Relaxed structures from a DFT study of interstitial H near the interface of amorphous Al2O3 on β-Ga2O3(-201)

They can include metastable forms and reference structures, such as a clean host or a free molecule. Learned potentials proposed many of the starting structures, and made any amorphous part.

A periodic cell (Al48Ga60HO162, charge -1), relaxed in HSE06:
271
Lattice="10.5862 0 0 0.3246 10.5813 0 0 0 25.3893" pbc="T T T"
Al 0.457 9.918 0.008
Ga 5.962 8.679 0.108
Ga 3.673 6.654 0.187
Ga 9.869 2.268 0.328
Ga 7.837 0.129 0.415
Ga 1.69 4.22 0.426
O 3.371 4.85 0.821
O 5.442 6.934 0.777
O 7.593 9.076 1.042
O 0.983 2.661 1.082
O 0.401 5.505 1.07
O 4.758 9.938 1.109
O 9.595 0.452 1.166
O 3.876 1.895 1.238
O 6.204 3.999 1.162
O 8.391 6.111 1.165
O 6.644 1.418 1.267
O 2.616 7.671 1.291
O 10.481 8.475 1.315
O 1.845 10.409 1.315
O 8.824 3.355 1.462
Ga 6.447 5.876 2.006
Ga 4.334 3.753 2.076
Ga 2.069 1.589 2.222
Ga 1.036 7.169 2.232
Ga 8.686 8.015 2.176
Ga 3.211 9.262 2.155
Ga 5.065 0.779 2.405
Ga 7.264 2.884 2.479
Ga 9.371 4.931 2.483
Ga 10.839 10.097 2.612
O 4.932 5.302 3.118
O 7.113 7.352 3.144
O 2.759 3.201 3.159
O 3.311 0.378 3.297
O 5.498 2.514 3.335
O 9.888 6.702 3.262
O 7.657 4.629 3.367
O 2.068 6.021 3.434
O 4.283 8.178 3.422
O 1.479 8.822 3.407
O 9.252 9.44 3.448
O 0.616 1.066 3.477
O 6.447 10.247 3.516
O 8.313 1.753 3.616
O 10.519 3.922 3.584
Ga 3.779 6.486 3.949
Ga 5.983 8.525 4.008
Ga 10.001 2.254 4.141
Ga 1.658 4.346 4.067
Ga 7.789 0.086 4.155
Ga 9.757 6.874 5.13
Ga 3.195 0.513 5.152
Ga 5.379 2.639 5.191
Ga 7.56 4.76 5.211
Ga 1.38 8.948 5.244
O 4.894 0.952 5.716
O 9.264 5.202 5.728
O 0.851 7.273 5.739
O 3.066 9.425 5.746
O 7.072 3.076 5.753
O 1.502 4.479 5.935
O 3.672 6.595 5.862
O 5.867 8.696 5.895
O 7.688 0.245 5.998
O 2.068 1.704 5.975
O 9.875 2.38 5.995
O 4.232 3.83 5.954
O 6.416 5.951 5.961
O 8.615 8.044 5.959
O 10.799 10.155 5.995
Ga 4.854 5.377 6.948
Ga 4.101 8.345 6.936
Ga 0.505 1.13 6.989
Ga 8.108 2.022 7.012
Ga 2.682 3.247 6.978
Ga 10.291 4.137 6.984
Ga 1.902 6.228 6.953
Ga 7.055 7.485 6.964
Ga 9.234 9.582 6.992
Ga 6.257 10.477 6.972
O 2.524 7.781 7.945
O 9.314 0.778 8.007
O 6.543 1.444 7.996
O 0.918 2.902 7.996
O 8.728 3.573 8.004
O 3.106 5.025 7.989
O 0.347 5.66 7.995
O 5.276 7.125 7.978
O 7.457 9.228 7.993
O 4.712 9.891 7.966
O 1.547 0.059 8.218
O 3.727 2.185 8.21
O 5.897 4.316 8.214
O 8.09 6.419 8.218
O 10.275 8.518 8.222
Ga 3.242 0.502 8.763
Ga 5.406 2.643 8.792
Ga 7.579 4.758 8.807
Ga 9.781 6.845 8.796
Ga 1.385 8.958 8.775
Ga 5.176 7.255 9.849
Ga 9.197 0.915 9.867
Ga 0.791 3.049 9.859
Ga 2.983 5.157 9.862
Ga 7.352 9.366 9.86
O 0.312 1.358 10.394
O 2.496 3.471 10.393
O 4.678 5.586 10.424
O 6.869 7.684 10.412
O 9.045 9.809 10.404
O 3.129 0.634 10.62
O 8.039 2.117 10.633
O 10.219 4.243 10.634
O 4.01 8.44 10.618
O 1.263 9.089 10.631
O 6.191 10.573 10.613
O 5.3 2.773 10.652
O 7.478 4.893 10.67
O 1.832 6.344 10.667
O 9.674 6.993 10.659
Ga 1.356 0.284 11.625
Ga 4.646 9.984 11.63
Ga 6.482 1.534 11.652
Ga 3.537 2.417 11.66
Ga 8.665 3.665 11.666
Ga 5.702 4.536 11.713
Ga 0.258 5.774 11.694
Ga 7.892 6.64 11.715
Ga 2.46 7.877 11.671
Ga 10.086 8.742 11.668
O 1.982 1.823 12.612
O 10.701 10.301 12.611
O 4.733 1.184 12.709
O 6.928 3.313 12.743
O 4.124 3.97 12.652
O 6.32 6.079 12.685
O 8.519 8.194 12.651
O 2.876 9.618 12.663
O 7.524 0.452 12.826
O 9.717 2.581 12.819
O 1.304 4.684 12.843
O 9.119 5.433 12.772
O 0.682 7.549 12.789
O 5.686 8.908 12.827
O 3.472 6.848 12.947
Ga 9.217 0.909 13.353
Ga 0.821 3.008 13.383
Ga 7.362 9.365 13.425
Ga 2.966 5.158 13.462
Ga 5.168 7.27 13.482
Al 2.793 9.749 14.437
Al 4.67 1.231 14.52
Al 6.888 3.409 14.554
Al 9.138 5.516 14.608
Al 0.557 7.658 14.615
O 4.453 10.171 14.914
O 6.295 1.78 14.988
O 1.304 0.274 15.122
O 8.557 3.889 15.05
O 0.192 5.986 15.104
O 9.083 0.983 15.18
O 0.739 2.914 15.198
O 5.687 4.564 15.243
O 2.157 8.26 15.152
O 2.883 5.055 15.263
O 8.024 6.705 15.323
O 5.347 7.383 15.312
O 7.253 9.528 15.25
O 3.534 2.33 15.358
O 9.979 8.76 15.424
Al 1.855 1.729 16.002
Al 6.467 6.112 15.998
Al 7.301 0.697 16.117
Al 4.073 3.92 16.122
Al 5.556 9.082 16.145
Al 9.643 2.755 16.203
Al 10.488 10.373 16.186
Al 1.367 5.176 16.456
Al 8.464 8.281 16.476
O 7.967 2.292 17.026
Al 2.312 8.349 16.969
O 5.623 0.149 17.054
O 0.1 1.4 17.11
O 10.5 4.164 17.157
O 3.929 9.083 17.22
O 8.705 10.224 17.241
O 1.477 6.82 17.313
O 6.715 8.1 17.306
O 2.67 4.206 17.425
O 7.004 5.257 17.433
O 1.045 9.522 17.426
O 2.598 1.067 17.545
O 5.102 3.552 17.684
O 9.268 7.186 17.777
Al 4.077 0.156 17.918
Al 7.01 3.434 18.089
Al 1.068 0.468 18.286
Al 8.169 5.985 18.588
Al 3.808 4.142 18.741
Al 0.326 7.332 18.738
Al 7.769 0.514 18.835
Al 10.255 4.08 18.893
O 8.5 4.224 19.013
Al 6.498 8.299 19.081
O 6.632 1.917 19.152
O 0.435 5.594 19.503
O 2.087 7.905 19.608
O 4.355 0.481 19.666
O 4.153 5.58 19.677
O 7.011 6.762 19.712
O 4.803 8.438 19.664
O 7.513 9.601 19.684
O 0.457 2.806 19.838
O 1.161 0.164 19.947
O 9.12 0.653 19.902
O 10.312 8.585 19.901
O 3.476 2.954 20.003
H 9.15 6.398 20.058
Al 3.592 7.193 20.119
Al 5.217 2.086 20.267
Al 1.919 3.06 20.813
Al 1.219 9.095 20.82
Al 4.371 9.754 20.802
Al 10.515 1.251 20.899
Al 9.043 9.565 20.851
O 5.818 3.724 20.964
Al 5.09 5.335 21.323
Al 0.266 5.764 21.267
Al 8.024 6.471 21.257
O 1.637 4.612 21.701
O 4.156 6.896 21.779
O 2.886 9.419 21.77
O 1.571 1.802 21.947
O 8.603 8.033 21.899
O 10.594 10.212 21.914
O 5.401 1.484 21.969
O 9.267 5.155 21.955
O 0.882 7.267 21.974
O 6.478 6.209 22.128
O 5.52 9.331 22.076
O 9.498 2.17 22.259
O 8.132 10.534 22.323
Al 6.15 0.07 22.74
Al 5.601 3.147 22.754
O 4.302 4.434 22.755
Al 5.535 7.637 22.8
Al 8.895 3.692 22.933
Al 9.261 0.605 23.201
Al 2.648 4.728 23.154
O 7.189 3.656 23.513
Al 8.621 8.263 23.636
Al 3.099 9.376 23.55
Al 1.727 1.694 23.665
Al 0.966 7.331 23.697
O 6.918 7.986 23.998
O 3.038 0.501 24.102
O 2.074 3.376 24.154
O 2.195 6.106 24.205
O 9.858 7.011 24.237
O 4.273 8.138 24.185
O 1.52 8.908 24.257
O 0.235 0.998 24.359
O 5.239 2.414 24.404
O 9.41 9.695 24.396
O 9.743 4.066 24.485
O 6.176 10.499 24.498
O 8.248 1.647 24.695
Al 4.47 0.962 25.131
Al 6.794 2.842 25.141
Al 9.584 5.631 25.296

A periodic cell (Al48Ga60HO162, charge -1), relaxed in HSE06:
271
Lattice="10.5862 0 0 0.3246 10.5813 0 0 0 25.3893" pbc="T T T"
Al 0.454 9.899 0.001
Ga 5.958 8.668 0.119
Ga 3.659 6.642 0.196
Ga 9.873 2.26 0.324
Ga 7.842 0.126 0.434
Ga 1.682 4.24 0.36
O 3.362 4.84 0.811
O 5.43 6.93 0.783
O 0.995 2.671 1.04
O 7.594 9.063 1.037
O 0.385 5.499 1.064
O 4.748 9.935 1.108
O 9.599 0.456 1.167
O 3.868 1.888 1.232
O 6.195 3.993 1.164
O 8.377 6.107 1.168
O 6.647 1.412 1.273
O 2.606 7.67 1.29
O 10.477 8.479 1.318
O 1.842 10.404 1.3
O 8.817 3.362 1.434
Ga 6.443 5.874 2.01
Ga 4.324 3.753 2.074
Ga 2.066 1.599 2.205
Ga 1.029 7.167 2.229
Ga 8.683 8.014 2.186
Ga 3.202 9.261 2.161
Ga 5.058 0.781 2.41
Ga 7.262 2.887 2.482
Ga 9.373 4.93 2.476
Ga 10.839 10.1 2.609
O 4.924 5.302 3.117
O 7.108 7.353 3.149
O 2.756 3.199 3.157
O 3.305 0.38 3.295
O 5.495 2.515 3.334
O 9.884 6.706 3.26
O 7.658 4.628 3.364
O 2.064 6.023 3.431
O 4.28 8.178 3.421
O 1.479 8.828 3.406
O 9.249 9.447 3.446
O 0.617 1.076 3.461
O 6.446 10.247 3.512
O 8.316 1.756 3.61
O 10.517 3.92 3.574
Ga 3.775 6.488 3.952
Ga 5.979 8.528 4.013
Ga 10.003 2.255 4.145
Ga 1.655 4.348 4.062
Ga 7.785 0.093 4.158
Ga 3.191 0.524 5.15
Ga 9.756 6.883 5.132
Ga 5.376 2.647 5.192
Ga 7.559 4.769 5.21
Ga 1.38 8.959 5.245
O 4.892 0.96 5.713
O 7.072 3.083 5.749
O 9.265 5.209 5.723
O 0.851 7.282 5.735
O 3.066 9.435 5.744
O 1.5 4.487 5.931
O 3.671 6.603 5.862
O 5.865 8.706 5.897
O 7.686 0.257 5.998
O 2.067 1.715 5.974
O 9.875 2.39 5.995
O 4.232 3.84 5.954
O 6.417 5.961 5.961
O 8.615 8.056 5.959
O 10.797 10.169 5.992
Ga 4.1 8.358 6.94
Ga 0.505 1.141 6.993
Ga 8.106 2.035 7.015
Ga 2.681 3.258 6.979
Ga 10.292 4.149 6.985
Ga 4.854 5.388 6.952
Ga 1.903 6.239 6.953
Ga 7.054 7.496 6.967
Ga 9.234 9.595 6.994
Ga 6.255 10.491 6.976
O 2.523 7.793 7.945
O 9.314 0.792 8.008
O 6.541 1.459 7.998
O 0.919 2.916 7.997
O 8.727 3.587 8.002
O 3.106 5.038 7.99
O 0.346 5.674 7.992
O 5.276 7.138 7.98
O 7.457 9.242 7.994
O 4.71 9.905 7.969
O 1.548 0.07 8.219
O 3.729 2.198 8.212
O 5.898 4.327 8.216
O 8.092 6.431 8.219
O 10.278 8.531 8.22
Ga 3.242 0.516 8.77
Ga 5.406 2.657 8.8
Ga 7.58 4.772 8.812
Ga 9.782 6.86 8.798
Ga 1.387 8.97 8.78
Ga 9.199 0.934 9.871
Ga 0.795 3.067 9.862
Ga 2.986 5.176 9.866
Ga 5.177 7.275 9.853
Ga 7.352 9.388 9.863
O 0.315 1.377 10.393
O 2.5 3.491 10.394
O 4.681 5.604 10.426
O 6.871 7.705 10.411
O 9.047 9.827 10.403
O 5.866 0.013 10.615
O 3.129 0.656 10.626
O 8.041 2.136 10.639
O 10.222 4.261 10.636
O 4.013 8.46 10.625
O 1.266 9.107 10.634
O 5.302 2.793 10.66
O 7.481 4.913 10.674
O 1.837 6.365 10.671
O 9.68 7.014 10.66
Ga 1.358 0.31 11.631
Ga 4.647 10.007 11.637
Ga 6.483 1.554 11.661
Ga 3.537 2.442 11.672
Ga 8.669 3.683 11.671
Ga 5.704 4.559 11.723
Ga 0.263 5.795 11.694
Ga 7.893 6.662 11.716
Ga 2.461 7.9 11.68
Ga 10.092 8.763 11.674
O 1.978 1.853 12.617
O 10.703 10.326 12.606
O 4.732 1.206 12.718
O 4.123 3.998 12.659
O 6.32 6.108 12.687
O 8.522 8.215 12.65
O 2.88 9.643 12.668
O 7.525 0.469 12.828
O 9.72 2.601 12.831
O 6.936 3.34 12.751
O 1.305 4.71 12.848
O 9.126 5.457 12.768
O 0.69 7.575 12.801
O 5.689 8.934 12.836
O 3.472 6.875 12.96
Ga 9.219 0.925 13.364
Ga 0.82 3.037 13.401
Ga 7.367 9.384 13.432
Ga 2.963 5.184 13.476
Ga 5.169 7.298 13.493
Al 2.799 9.784 14.442
Al 4.675 1.255 14.533
Al 6.904 3.435 14.566
Al 9.149 5.555 14.596
Al 0.574 7.692 14.634
O 4.456 10.194 14.93
O 6.304 1.805 14.984
O 1.315 0.322 15.111
O 8.575 3.933 15.061
O 0.195 6.018 15.122
O 9.074 0.984 15.18
O 0.754 2.993 15.223
O 5.695 4.599 15.238
O 2.162 8.31 15.183
O 2.882 5.087 15.277
O 8.023 6.742 15.294
O 5.348 7.414 15.324
O 7.269 9.53 15.265
O 3.54 2.367 15.358
O 10.002 8.812 15.422
Al 1.855 1.766 16.009
Al 6.477 6.148 15.988
Al 7.319 0.732 16.119
Al 4.084 3.956 16.112
Al 9.658 2.823 16.238
Al 5.556 9.103 16.179
Al 10.529 10.417 16.205
Al 8.461 8.343 16.43
Al 1.363 5.21 16.493
O 5.621 0.178 17.042
O 7.968 2.324 17.001
Al 2.3 8.434 17.009
O 0.093 1.453 17.062
O 10.499 4.213 17.254
O 1.478 6.876 17.327
O 6.728 8.095 17.327
O 3.942 9.109 17.265
O 8.694 10.253 17.258
O 7.039 5.279 17.409
O 2.703 4.265 17.457
O 1.059 9.629 17.483
O 2.608 1.135 17.557
O 5.142 3.558 17.659
O 9.295 7.256 17.68
Al 4.07 0.189 17.911
Al 7.015 3.421 18.085
Al 1.045 0.718 18.398
Al 8.37 5.891 18.408
Al 3.868 4.115 18.736
Al 0.291 7.435 18.68
Al 7.786 0.492 18.851
Al 10.259 3.985 19.047
O 8.484 4.165 18.989
Al 6.643 8.212 19.11
O 6.641 1.89 19.15
O 0.731 2.482 19.461
O 10.563 5.815 19.465
O 2.116 7.867 19.619
O 4.375 0.407 19.669
O 4.225 5.541 19.69
O 7.537 6.772 19.719
O 4.934 8.279 19.728
O 7.542 9.59 19.72
O 9.153 0.657 19.905
O 10.293 8.579 19.928
O 1.191 0.065 19.979
O 3.557 2.894 19.973
Al 3.601 7.129 20.143
Al 5.243 2.039 20.279
Al 1.956 2.977 20.705
H 10.376 3.937 20.747
Al 1.243 9.041 20.795
Al 4.399 9.663 20.774
Al 10.561 1.159 20.929
Al 9.055 9.567 20.884
O 5.835 3.688 20.998
Al 0.252 5.552 21.216
Al 5.046 5.268 21.359
Al 7.979 6.508 21.415
O 1.829 4.597 21.534
O 4.058 6.815 21.834
O 2.903 9.352 21.764
O 1.529 1.806 21.91
O 8.62 8.047 21.943
O 10.586 10.186 21.947
O 5.396 1.448 21.98
O 9.13 5.275 21.98
O 0.84 7.087 21.954
O 6.388 6.257 22.061
O 5.509 9.295 22.092
O 9.486 2.165 22.251
O 8.122 10.535 22.331
Al 6.138 0.036 22.75
Al 5.611 3.101 22.772
O 4.342 4.401 22.814
Al 5.455 7.623 22.825
Al 8.868 3.707 22.896
Al 2.674 4.743 23.09
Al 9.239 0.617 23.218
O 7.182 3.653 23.524
Al 3.068 9.359 23.545
Al 1.71 1.699 23.639
Al 0.936 7.279 23.657
Al 8.607 8.265 23.687
O 6.894 7.943 23.998
O 3.017 0.494 24.082
O 2.05 3.39 24.081
O 2.171 6.066 24.205
O 4.239 8.124 24.198
O 1.486 8.871 24.224
O 0.231 0.992 24.348
O 9.837 7.02 24.262
O 5.253 2.372 24.415
O 9.742 4.089 24.434
O 9.391 9.704 24.416
O 6.159 10.462 24.503
O 8.247 1.64 24.697
Al 4.454 0.933 25.133
Al 6.796 2.831 25.155
Al 9.564 5.625 25.294
